compound; case; method; remark; energy of molecular adsorption, with negative values meaning bound [eV]
clean W(110); "Hf(NO3)4 adsorbed on a full inhibitor layer of butanethiol (bound by BuSH → C4H9S* + ½ H2; 6.1 per nm²), less one molecule per cell,, lateral cell area: 1.48 nm²"; optB88-vdW//r²SCAN+rVV10; "not checked against measurements; the adsorbed precursor is ionized, so this holds only at about one per cell; the reference layer relaxed to a lower form"; -1.34
bare TiN(100); "Mo(CO)6 adsorbed on a full inhibitor layer of ethanol (bound by EtOH → C2H5O* + ½ H2; 6.7 per nm²), less one molecule per cell,, 1.78 nm² cell"; r²SCAN+rVV10; not checked against measurements; -0.57
amorphous HfO2 film surface with an areal OH density of 6.7/nm²; "HfCl4 adsorbed on a full inhibitor layer of butanoic acid (bound by nPrCOOH + OH* → C4H7O2* + H2O; 5.0 per nm²), lateral cell area: 1.19 nm²"; rev-vdW-DF2//r²SCAN+rVV10; "not checked against measurements; one patch of a glass that a learned potential made"; -0.41
clean Ru(0001); "RuO4 adsorbed on a full inhibitor layer of diethyl sulfide (bound by Et2S → C2H5S* + C2H5*; 2.5 per nm²), less one molecule per cell,, lateral cell area: 1.57 nm²"; rev-vdW-DF2//r²SCAN+rVV10; "not checked against measurements; a structure isn't fully relaxed"; -4.07
amorphous SiO2 film surface with an areal OH density of 4.1/nm²; "HfCl4 adsorbed on a full inhibitor layer of octylphosphonic acid (bound by OctPO3H2 + OH* → PC8H18O3* + H2O; 4.1 per nm²), lateral cell area: 1.45 nm²"; rev-vdW-DF2//r²SCAN+rVV10; "not checked against measurements; one patch of a glass that a learned potential made; the slab has a lower form"; -0.43
clean Cu(111); "bis(2,4-dimethylpentadienyl)ruthenium adsorbed on a full inhibitor layer of aniline (bound by aniline → C6H6N* + ½ H2; 5.4 per nm²), less one molecule per cell,, lateral cell area: 1.48 nm²"; rev-vdW-DF2//r²SCAN+rVV10; not checked against measurements; -0.52
a-Si3N4 with 4.3 NH2/nm² and 4.3 NH/nm²; "tricarbonyl(trimethylenemethane)ruthenium adsorbed on a full inhibitor layer of pinacolborane (bound by HBpin + H* → BC6H12O2* + H2; 1.7 per nm²), lateral cell area: 1.16 nm²"; r²SCAN+rVV10; "not checked against measurements; one patch of a glass that a learned potential made; the slab has a lower form"; -0.56
clean Mo(110); "(cyclopentadienyl)indium adsorbed on a full inhibitor layer of (dimethylamino)trimethylsilane (bound by SiMe3(NMe2) → SiC5H14N* + ½ H2; 2.0 per nm²), less one molecule per cell,, lateral cell area: 1.54 nm²"; r²SCAN+rVV10; not checked against measurements; -2.44